First-principles data

1. beta-Si3N4 in P6_3/m, P–vacancy defect pair (P_{Si}–V_{N}), charge -1, spin 1/2, on the N site with 3 Si at a mean 1.74 Å, about C1 symmetry, nucleus: Si with 4 N at 1.73 to 1.74 Å, 3.14 Å from the atom with the most spin: HSE06 (remark: this charge is never the stable one; the isotropic part lacks core polarization) isotropic ²⁹Si hyperfine parameter A_iso -35.0 MHz, anisotropic ²⁹Si hyperfine constant b (A∥ = a + 2b) -1.86 MHz
2. Si, Ge–vacancy defect pair (Ge_{Si}–V_{Si}), charge +1, spin 1/2, about Cs symmetry, nucleus: Si with 4 Si at 2.36 Å, 5.92 Å from the atom with the most spin: HSE06 (remark: sensitive to the k-mesh; the isotropic part lacks core polarization) isotropic ²⁹Si hyperfine parameter A_iso -11.1 MHz, anisotropic ²⁹Si hyperfine constant b (A∥ = a + 2b) -2.01 MHz
3. α-quartz SiO2 in P3221, N on O's site next to interstitial H, charge -1, spin 1/2, about C1 symmetry, nucleus: Si with 4 O at 1.66 to 1.70 Å, 2.29 Å from the atom with the most spin: r2SCAN on HSE06 geometries (remark: this charge is never the stable one; the isotropic part lacks core polarization) isotropic ²⁹Si hyperfine parameter A_iso -581 MHz, anisotropic ²⁹Si hyperfine constant b (A∥ = a + 2b) -30.5 MHz
4. 4H-SiC, Si-site Ni, 4H polytype, charge -2, spin 1, on the hexagonal site of Si, about C3v symmetry, nucleus: Si with 4 C at 1.82 to 1.91 Å, 3.1 Å from the atom with the most spin, mean of 3 alike: PBEsol on HSE06 geometries (remark: the isotropic part lacks core polarization) isotropic ²⁹Si hyperfine parameter A_iso 4.36 MHz, anisotropic ²⁹Si hyperfine constant b (A∥ = a + 2b) -0.46 MHz
5. sinoite (Si2N2O), Si-site Sb, charge 0, spin 1/2, about C1 symmetry, nucleus: Si with 1 O at 1.63 Å and 3 N at 1.69 to 1.72 Å, 3.07 Å from the atom with the most spin: r2SCAN on HSE06 geometries (remark: the isotropic part lacks core polarization) isotropic ²⁹Si hyperfine parameter A_iso 8.78 MHz, anisotropic ²⁹Si hyperfine constant b (A∥ = a + 2b) -0.83 MHz
6. zinc-blende SiGe in F-43m, vacancy of Ge next to a vacancy of Si, an ordered alloy, charge -2, spin 1, about Cs symmetry, nucleus: Si with 3 Ge at 2.41 to 2.51 Å, 4.33 Å from the atom with the most spin, mean of 2 alike: PBEsol on HSE06 geometries (remark: not a gapped ground state in this method; the isotropic part lacks core polarization) isotropic ²⁹Si hyperfine parameter A_iso -30.5 MHz, anisotropic ²⁹Si hyperfine constant b (A∥ = a + 2b) -2.24 MHz